{"compound": "Ge3Si3N8", "space_group": "P-6", "system": "neutral N vacancy (next to 3 Ge), 28-atom cell, from the pure elements", "method": "PW91", "remark": "doubtful: it includes the strain energy of another functional's geometry", "formation energy [eV]": 2.60}
{"compound": "InAlSbAs", "space_group": "P3m1, No. 156", "system": "neutral indium-site vacancy (next to 4 Sb), 36-atom host supercell, chemical potentials taken from the elemental phases", "method": "LDA", "remark": "doubtful: it includes the strain energy of another functional's geometry", "formation energy [eV]": 1.53}
{"compound": "MnP-type CoAs", "system": "(010)-oriented surface, slab thickness = 5.2 Å", "method": "r2SCAN+rVV10", "remark": "doubtful", "workfunction [eV]": 5.00}
{"compound": "ordered Ga0.5Al0.5Sb", "space_group": "P3m1, No. 156", "system": "(11-20)-oriented surface, slab thickness = 8.8 Å", "method": "r2SCAN", "calculated VBM–CBM gap [eV]": 1.18}
{"compound": "vacancy-ordered double perovskite Cs2SnI6", "method": "r2SCAN", "calculated Eg^dir [eV]": 0.226}
{"compound": "delta′-Ti2N", "space_group": "I41/amd, No. 141", "system": "(001)-oriented surface, slab thickness = 4.4 Å", "method": "PBEsol", "workfunction [eV]": 3.37}
{"compound": "anatase-type SnO2", "space_group": "I41/amd", "system": "(001) surface, 20.8 Å film", "method": "SevenNet-0 (machine-learned potential)", "surface energy γ [J m-2]": 1.28}
{"compound": "ordered Si2.5Ge0.5C2", "space_group": "Cm, No. 8", "system": "neutral silicon-site vacancy (next to 2 C), periodic cell with 30 atoms", "method": "PBEsol", "density of states within about 0.4 eV of the Fermi energy [states/eV per atom]": 0.138}
{"compound": "6R-CaSi2", "space_group": "R-3m", "system": "As substituting for Si (site 1 of 2), 1 in 16", "method": "PBEsol", "remark": "doubtful", "substitution energy [eV]": 0.24}
{"compound": "LiH", "space_group": "Fm-3m", "system": "Ni substituting for Li, 3.7% Ni", "method": "r2SCAN", "total magnetic moment per cell [μ_B]": 1, "highest spin moment of any atom [μ_B]": 0.774}
{"compound": "NbMoSSe3", "space_group": "P3m1", "system": "In substituting for Mo (next to 6 Se), 1 in 6", "method": "rev-vdW-DF2", "density of states within about 0.4 eV of the Fermi energy [states/eV per atom]": 0.562}
{"compound": "Sn2SiGe3", "space_group": "Cmc21, No. 36", "method": "PBE", "remark": "doubtful", "Hill shear modulus [GPa]": 36.44, "aggregate Young's modulus Y (VRH) [GPa]": 89.22, "ν_VRH": 0.224, "empirically estimated Vickers hardness [GPa]": 5.503, "vL (polycrystal) [km s⁻¹]": 4.540, "transverse wave speed cT in a polycrystalline solid [km s⁻¹]": 2.707}
{"compound": "tetragonal Cu2HgI4", "system": "(101)-oriented surface, slab thickness = 11.1 Å", "method": "PBE", "surface energy γ [J m-2]": 0.06}
{"compound": "LiMnAs", "space_group": "P4/nmm, No. 129", "system": "(100)-oriented surface, slab thickness = 9.6 Å", "method": "PBEsol", "remark": "not the ground state", "mean NN distance [Å]": 2.402, "slab thickness between the outermost nuclei [Å]": 8.181, "min. internuclear distance [Å]": 2.302}
{"compound": "ordered AlP0.5As0.5", "space_group": "P3m1, No. 156", "system": "(11-20)-oriented surface, slab thickness = 11.8 Å", "method": "PBEsol", "E_vac − E_CBM [eV]": 3.98}
{"compound": "Mg2ZnSiO5", "space_group": "Cmme, No. 67", "method": "PBE", "directionally averaged hole effective mass (harmonic mean) [m0]": 1.701}
{"compound": "CrOCl", "space_group": "Pmmn, No. 59", "system": "freestanding sheet, 2-layer stack", "method": "rVV10", "E_vac − E_CBM [eV]": 5.09}
{"compound": "beta-NaFeO2-type ZnGeN2", "system": "(100)-oriented surface, slab thickness = 8.2 Å", "method": "PBEsol", "VBM depth below vacuum [eV]": 5.58}
{"compound": "NiPd", "space_group": "P-3m1, No. 164", "system": "(10-10)-oriented surface, slab thickness = 4.7 Å", "method": "PBE", "density of states within about 0.2 eV of the Fermi energy [states/eV per atom]": 1.868, "degree of spin polarisation around EF [%]": -72.03, "highest spin moment of any atom [μ_B]": 0.845}
{"compound": "In4Te2SeS", "space_group": "Pm, No. 6", "system": "freestanding sheet, 2-layer stack", "method": "PBE+D3(BJ)", "remark": "doubtful", "E_vac − E_CBM [eV]": 4.27}
{"compound": "TaNb2C3", "space_group": "P-3m1", "method": "r2SCAN+rVV10", "density of states within about 0.2 eV of the Fermi energy [states/eV per atom]": 0.316}
{"compound": "TaAl", "space_group": "P4/mmm", "system": "(110) surface, 7.9 Å film", "method": "PBEsol", "density of states within about 0.2 eV of the Fermi energy [states/eV per atom]": 0.611}
{"compound": "Al2InGaO6", "space_group": "R3, No. 146", "method": "PBE", "formation enthalpy [eV/atom]": -2.28}
{"compound": "ordered HfTe0.5Se1.5", "space_group": "P-3m1, No. 164", "system": "niobium substituting for hafnium (next to 4 Se and 2 Te), 25% Nb-doped", "method": "r2SCAN+D3(BJ)", "cell length a [Å]": 7.449, "c lattice constant [Å]": 6.418, "average distance from the impurity site to the 6 nearest atoms [Å]": 2.690, "relative change in volume per atom [%]": -3.926}